crystal & space group & case & theory & remark & result \\
\hline
tetragonal Ag2InBS4 (100) & I-4, #82 & 8.3 Å thick & DFT (r2SCAN) & - & γ_surf 0.7 J m-2 \\
cubic Ba2YSnO6 & Fm-3m, #225 & S-for-O substitution, 1 of 18 replaced & DFT (r2SCAN) & - & electronic DOS in a window of about ±0.4 eV centered on the Fermi energy 0.486 states/eV per atom \\
monoclinic RhSbS3 & P2_1/m, #11 & two-dimensional (2D) nanosheet, 3 layers thick & rVV10 & - & cleavage energy E_cl 0.4 J m-2 \\
orthorhombic LiZnCl3 & Cmc2_1, #36 & two-dimensional (2D) nanosheet, 3 layers thick & HSE03 & - & calculated minimum vertical band gap 5.767 eV \\
RbCaSb & - & (100) film, about 11 Å thick, with Mg for the outermost Ca & hybrid DFT (HSE06) & - & calculated band gap 1.5 eV \\
Rh2Ge & - & (100) film, about 11 Å thick, with Ir for the outermost Rh & DFT-PBEsol & - & mean distance to the closest neighbouring atom 2.470 Å; vertical distance between the top and bottom atoms 9.980 Å; first-neighbor distance from a substitutional site to the film's host atoms 2.462 Å \\
trigonal HgSbP (11-20) & P3m1, #156 & 7.7 Å thick & N12-SX & - & calculated band gap 0.7 eV \\
cubic Mg2LaAg & F-43m, #216 & Sr-for-La substitution, 1 of 8 replaced & DFT (r2SCAN) & - & electronic DOS in a window of about ±0.4 eV centered on the Fermi energy 0.606 states/eV per atom \\
monoclinic Ga3NPSb (010) & Cm, #8 & 7.5 Å thick & GAM & doubtful: it includes the strain energy of another functional's geometry & γ_surf 0.3 J m-2 \\
tetragonal Ca4Au3Sb & I4/mmm, #139 & neutral Au vacancy (14-fold site), 32 atoms per supercell & DFT (r2SCAN) & - & average displacement of first-nearest-neighbor atoms away from the defect site 0.032 Å; max. displacement of host atoms 0.068 Å \\
tetragonal Ti3B2 & P4/mbm, #127 & vanadium-for-Ti substitution (12-fold site), 1 of 18 replaced & DFT-PBEsol & - & substitution energy -0.2 eV \\
NaHgPS4 & I-4 & (100) surface, 15.9 Å film & hybrid DFT (HSE06) & doubtful: the cells may differ in a second way, such as a distortion that only some of them made, so their differences needn't come from the stated change & calculated band gap 3.3 eV \\
tetragonal MnAlSi (110) & I4mm, #107 & 8.5 Å thick & rVV10 & - & maximum local spin moment 1.892 Bohr magnetons \\
tetragonal ZnAt2 & I-42d, #122 & neutral O interstitial defect, 30 atoms per supercell & DFT-PBEsol & - & calculated largest spacing between adjacent energy levels near the Fermi level 1.317 eV; calculated energy separation between the highest filled and lowest empty states 1.317 eV \\
tetragonal BeTl2SiTe4 & I-42m, #121 & - & DFT-PBEsol & - & calculated minimum vertical band gap 0.223 eV \\
monoclinic NaRuBi2O6 & P2_1/c, #14 & - & DFT-PBEsol & not the ground state & electronic DOS in a window of about ±0.4 eV centered on the Fermi energy 0.325 states/eV per atom; spin polarization ratio near the Fermi energy -12.07 %; Hill-averaged shear modulus G_H 42.49 GPa; VRH Young's modulus 106.2 GPa; maximum local spin moment 1.416 Bohr magnetons; ν_H 0.250 \\
Ru4RhAl5 & - & (110) film, about 9 Å thick ({310} on the underlying cubic axes), with Pt for the outermost Al & DFT (r2SCAN) & - & electron work function 4.8 eV \\
cubic LaAg5 & F-43m, #216 & neutral N interstitial defect, supercell size: 24 atoms, chemical potential limit: La-rich & hybrid DFT (HSE06) & doubtful: it includes the strain energy of another functional's geometry & formation energy 1.6 eV \\
orthorhombic Ca2CoNiN2 & Pmmm, #47 & Ir-for-Co substitution, 1 of 4 replaced & DFT (r2SCAN) & doubtful: the cells may be in different spin or electronic states, so their differences needn't come from the stated change & substitution energy -0.9 eV \\
Sc3CuCd3Si2 & P-62m & - & SevenNet-l3i5 (machine-learned potential) & - & formation energy -0.5 eV per atom \\
orthorhombic hafnium diselenide & Pca2_1, #29 & - & DFT (r2SCAN) & - & cell volume per atom 23 Å3/atom \\
Ti6AlCdP & P-62c & - & r2SCAN+rVV10 & - & electronic DOS in a window of about ±0.4 eV centered on the Fermi energy 1.020 states/eV per atom \\
Ge7Si5C2 & R3m & - & MACE-MPA-0 (machine-learned potential) & - & elastic stiffness c44 35.26 GPa; ν_H 0.299; theoretical Vickers hardness (H_v, empirical model) 5.677 GPa \\
tetragonal SrAl2Te4 (101) & P4/nbm, #125 & 7.7 Å thick & r2SCAN+rVV10 & - & calculated band gap 2.1 eV \\